At the r2SCAN+rVV10 level, the (110) Mo2WTa surface (space group Fm-3m, no. 225) (film 6.7 angstroms in thickness) (remark: doubtful: it includes the strain energy of another functional's geometry) shows a γ_surf of 3.5 J/m².
According to PBE, the (11-20) surface of NiCuAl3 (space group P3m1) (4.1 Å film) (remark: doubtful: it includes the strain energy of another functional's geometry) has a γ_surf of 1.4 J/m².
At the PBE level, the (0001) Ni2CoFe4 surface (space group R-3m, no. 166) (film 5.7 angstroms in thickness) shows a γ_surf of 2.1 J/m².
According to BLYP, the (110) ordered Hf0.5Ti0.5N surface (space group P4/mmm, no. 123) (film 8.8 angstroms in thickness) (remark: doubtful: it includes the strain energy of another functional's geometry) has a γ_surf of 0.9 J/m².
At the SevenNet-0 (machine-learned potential) level, the (110) η-Sn4Au surface (space group Ccce, no. 68) (film 5.7 angstroms in thickness) shows a γ_surf of 0.2 J/m².
According to PBEsol, the (110) alpha-W surface (film 13.5 angstroms in thickness) has a γ_surf of 3.6 J/m². As measured, W (Im-3m) has a mean surface energy of 2.8 J/m² (crystal-vapor).
According to MACE-MPA-0 (machine-learned potential), the (100) surface of NaAgO2 (space group C2/m) (11.2 Å film) has a γ_surf of 0.3 J/m².
According to PBEsol, the (010) Al4TaTi surface (space group Amm2, no. 38) (film 5.8 angstroms in thickness) has a γ_surf of 2.0 J/m².
According to PBEsol, the (0001) surface of Mg3P2 (space group P-3m1) (13.0 Å film) has a γ_surf of 0.7 J/m².
At the EAM (force field) level, the (010) surface of TaW3Mo (space group Fmm2) (6.7 Å film) shows a γ_surf of 2.4 J/m².
At the optB88-vdW level, the (11-20) LuKF4 surface (space group R-3m, no. 166) (film 7.7 angstroms in thickness) (remark: doubtful: it includes the strain energy of another functional's geometry) shows a γ_surf of 0.5 J/m².
At the PBEsol level, the (110) ZnPtSc2 surface (space group Fm-3m, no. 225) (film 4.6 angstroms in thickness) shows a γ_surf of 1.3 J/m².
At the PW91 level, the (11-20) surface of GaAlNAs (space group P3m1) (3.6 Å film) (remark: doubtful: it includes the strain energy of another functional's geometry) shows a γ_surf of 0.2 J/m².
According to PBE, the (100) surface of Ti2CSi (space group Pmn21) (8.9 Å film) has a γ_surf of 1.9 J/m².
According to PET-MAD-S 1.6+D3(BJ) (machine-learned potential), the (001) surface of BiAlO3 (space group C2/m) (13.5 Å film) has a γ_surf of 0.6 J/m².
At the EAM (force field) level, the (001) Zr surface (space group Fm-3m, no. 225) (film 6.8 angstroms in thickness) shows a γ_surf of 1.4 J/m². In the lab, Zr (α (hcp), P63/mmc) shows a mean surface energy of 1.9 J/m².
At the PBE level, the (110) B2 TiRu surface (space group Pm-3m, no. 221) (film 6.5 angstroms in thickness) shows a γ_surf of 2.6 J/m².
According to SevenNet-0 (machine-learned potential), the (001) perovskite ZrBaS3 surface (space group Pnma, no. 62) (film 13.9 angstroms in thickness) has a γ_surf of 0.4 J/m².
At the PET-OMAD-S (machine-learned potential) level, the (010) MoNb surface (space group Cmmm, no. 65) (film 9.1 angstroms in thickness) shows a γ_surf of 2.5 J/m².
At the LAK level, the (010) surface plane of scotlandite (PbSO3) (film 5.4 angstroms in thickness) (remark: doubtful: it includes the strain energy of another functional's geometry) shows a γ_surf of 0.4 J/m².
At the PET-OMAD-S (machine-learned potential) level, the (11-20) TiScCN surface (space group R3m, no. 160) (film 9.4 angstroms in thickness) shows a γ_surf of 2.9 J/m².
At the MACE-MPA-0 (machine-learned potential) level, the (11-20) surface of Cu2InAlSe4 (space group P-3m1) (3.9 Å film) shows a γ_surf of 0.0 J/m².
At the PBEsol level, the (100) ordered CoGe0.4Si0.6 surface (space group C2/m, no. 12) (film 6.0 angstroms in thickness) shows a γ_surf of 0.8 J/m².
According to LDA, the (010) ordered Hf0.5Zr0.5O2 surface (space group P21/m, no. 11) (film 3.6 angstroms in thickness) (remark: doubtful: it includes the strain energy of another functional's geometry) has a γ_surf of 1.2 J/m².